Cu2In (P4/nmm) was studied in MS1, where its density of states within about 0.2 eV of the Fermi level equals 0.364 states/eV per atom.
Within r2SCAN meta-GGA, ordered Ba0.5Sr0.5Zn2O3 (C2/m) (remark: doubtful) is found to have a hole mass (harmonic mean over directions) of 0.999 m_e.
SnPbBe2SeTe3 (Pm) was studied in HSE06 hybrid DFT, where its calculated band gap equals 0.46 eV.
SrMgSn (Pnma) was studied in r2SCAN meta-GGA, where its shear modulus (Hill average) equals 30.48 GPa, its Young's modulus (Hill average) equals 72.90 GPa, its Poisson's ratio (Hill average) equals 0.196, its longitudinal speed of sound in a polycrystal equals 4.319 km/s, its transverse speed of sound in a polycrystal equals 2.655 km/s and its elastic Debye temperature equals 282.2 K.
Ag2CdThTe4 (P2/m) was studied in r2SCAN meta-GGA, where its density equals 7.514 g/cm³, its mean distance to the nearest neighbour equals 2.934 Å, its lattice constant a equals 7.333 Å, its lattice constant b equals 4.449 Å, its lattice constant c equals 7.629 Å and its β of the conventional cell equals 108.1 °.
In2GaP3 (P3m1) was studied in MACE-MPA-0 (machine-learned potential), where its lowest optical phonon at the zone centre (negative if imaginary) equals 37.25 cm⁻¹.
Within r2SCAN meta-GGA, LuInTa2O8 (Cm) is found to have a lowest optical phonon at the zone centre (negative if imaginary) of 60.55 cm⁻¹, a mean electronic relative permittivity of 3.888 and a long-wavelength refractive index (mean over directions) of 1.972.
Within SCAN+rVV10, AgCuMn2O4 (P-6m2) (remark: not the ground state) is found to have a density of states within about 0.2 eV of the Fermi level of 0.409 states/eV per atom, a spin polarisation near the Fermi level of 100 % and a largest spin moment on one atom of 3.808 μB.
TaCu2In (Fm-3m) (+1% biaxial strain in the (110) plane) was studied in DFT (PBEsol), where its lowest optical phonon at the zone centre (negative if imaginary) equals 130.9 cm⁻¹.
When unstrained In0.5Ga0.5Sb (alloy, F-43m) is measured, the band gap is 0.34 eV. ordered In0.5Ga0.5Sb (P-4m2) (+5.4% shear strain between [110] and [001]) was studied in HSE06 hybrid DFT, where its calculated smallest direct gap equals 0.190 eV.
Within DFT (PBEsol), W4Ag (I4/m) is found to have a shear modulus (Hill average) of 83.72 GPa, a Young's modulus (Hill average) of 227.6 GPa, an elastic constant C11 of 382.6 GPa, an elastic constant C12 of 172.7 GPa, an elastic constant C13 of 234.6 GPa and an elastic constant C33 of 383.6 GPa.
Within DFT (PBEsol), Y2CuPt (Fm-3m) is found to have an electron-phonon coupling constant λ of 0.464 and an electrons' mean free path at 300 K of 5.534 nm.
Within PET-OMat-S (machine-learned potential), ordered In0.625Al0.375As0.5Sb0.5 (R3m) is found to have a lowest optical phonon at the zone centre (negative if imaginary) of 20.68 cm⁻¹.
AlCu3 (Cmmm) (on the lattice of NiCu3) was studied in DFT (PBEsol), where its phonon-limited resistivity at 300 K equals 3.9 μΩ cm.
Within HSE06 hybrid DFT, TiTa2W3 (Cmm2) is found to have a density of states within about 0.2 eV of the Fermi level of 0.750 states/eV per atom.
Within r2SCAN meta-GGA, La3AuN3 (P4/mmm) is found to have a formation energy of -1.34 eV per atom.
Sr2Sc2Si2PN5 (P1) was studied in DFT (PBEsol), where its bulk modulus equals 102 GPa.
Within HSE06 hybrid DFT, Sc2AlN3 (C2/m) (+0.75% shear strain between [010] and [100]) (remark: without LO-TO splitting) is found to have a highest zone-center phonon of 779 cm⁻¹.
Experiment gives BeTe (F-43m) a smallest direct gap of 4.1 eV (298 K). Within RS-DDH, BeTe (P4_2/mnm) is found to have a calculated smallest direct gap of 3.051 eV.
Pd4AuGaP (P4/mmm) was studied in PET-OMat-S (machine-learned potential), where its formation energy equals -0.48 eV per atom.
HfPt2Si2 (I4/mmm) was studied in MACE-MPA-0 (machine-learned potential) (remark: without LO-TO splitting), where its highest zone-center phonon equals 502 cm⁻¹.
alpha-GeTe (+5.4% shear strain between [11-20] and [1-100]) was studied in r2SCAN meta-GGA, where its lowest optical phonon at the zone centre (negative if imaginary) equals 95.07 cm⁻¹.
Within HSE06 hybrid DFT, Mo6SnGe (Pm-3) is found to have a density of states within about 0.4 eV of the Fermi level of 0.392 states/eV per atom.
AgCr4NiS8 (F-43m) was studied in OFR2 (remark: doubtful), where its magnetic moment equals 0.66 μB per atom.
InBiO4 (P2/c) (+3% biaxial strain in the (001) plane) was studied in PET-OMAD-S (machine-learned potential), where its lowest optical phonon at the zone centre (negative if imaginary) equals 100.8 cm⁻¹.
Within r2SCAN+D3(BJ), ordered RbSbS0.5Te1.5 (P1) (remark: doubtful: it includes the strain energy of another functional's geometry) is found to have a formation energy of -0.65 eV per atom.
Within DFT (PBEsol), Hg3Zn4Se7 (R3) is found to have a volume of 24.9 Å³ per atom.
Measurements on unstrained ZnS (4H, P63mc) find a band gap of 3.85 eV. 4H-ZnS (+1.6% uniaxial strain along [0001]) was studied in HSE12, where its calculated smallest direct gap equals 3.719 eV.
As measured, SiSe2 (phase not stated) at ambient pressure has a band gap of 2.4 eV. orthorhombic SiSe2 (Ibam) (at 0.5 GPa) was studied in PBEsol+D3(BJ), where its calculated band gap equals 1.54 eV.
Within r2SCAN+SOC, In4Al2N5P (P3m1) is found to have a formation energy of -0.39 eV per atom.
Within evGW0@PBEsol, CdAl2Te4 (P-42m) (on the lattice of ZnAl2Te4) is found to have a calculated band gap of 2.29 eV.
Within r2SCAN meta-GGA, Al4NP2As (Amm2) is found to have a formation energy of -0.67 eV per atom.